Simulation summary

According to LAK, a neutral missing silicon atom (v<sub>Si</sub>) (site 3 of 5) in C1 Si5 (space group C2/m) (periodic cell with 24 atoms) has a density of electronic states g(E) within roughly 0.4 eV on either side of the Fermi level of 0.179 states/eV per atom.

At the r2SCAN level, Ga substituting for Si in BaAlSi (space group P-6m2) (25% Ga) shows a density of electronic states g(E) within roughly 0.4 eV on either side of the Fermi level of 0.475 states/eV per atom.

At the PBEsol level, a fluorine-on-oxygen substitution (F<sub>O</sub>) in Hf1 N1 O1 Ti1 (space group R3m) (25% F-doped) shows a density of electronic states g(E) within roughly 0.4 eV on either side of the Fermi level of 0.460 states/eV per atom.

According to r2SCAN, a neutral missing selenium atom (v<sub>Se</sub>) (4-fold site) in lacunar spinel GaTa<sub>4</sub>Se<sub>8</sub> (periodic cell with 26 atoms) (remark: doubtful) has a density of electronic states g(E) within roughly 0.4 eV on either side of the Fermi level of 0.311 states/eV per atom.

At the rev-vdW-DF2 level, a neutral aluminum-on-iridium antisite defect (Al<sub>Ir</sub>) in CsCl-type IrAl (periodic cell with 32 atoms) (remark: doubtful) shows a density of electronic states g(E) within roughly 0.4 eV on either side of the Fermi level of 0.251 states/eV per atom.

According to PBEsol, a gallium-on-germanium substitution (Ga<sub>Ge</sub>) (site 5 of 9) in Ge9 Sn1 (space group Cm) (1-in-27 replacement) (remark: doubtful) has a density of electronic states g(E) within roughly 0.4 eV on either side of the Fermi level of 0.117 states/eV per atom.

According to PBE, an oxygen-on-nitrogen substitution (O<sub>N</sub>) in C1 Mo1 N2 Ti2 (space group P-6m2) (1-in-8 replacement) has a density of electronic states g(E) within roughly 0.4 eV on either side of the Fermi level of 0.585 states/eV per atom.

At the PBE level, Co1 Hf1 Ni1 Si2 (space group I-4m2) shows a density of electronic states g(E) within roughly 0.4 eV on either side of the Fermi level of 0.662 states/eV per atom.